DFT results

Zr(NEtMe)4 adsorbed on bare monoclinic ZrO2(-111), molecularly adsorbed at 0.75 per nm² by ωB97M-V//r2SCAN+rVV10 (remark: not checked against measurements) -> adsorption energy E<sub>ads</sub> (negative = exothermic) -4.01 eV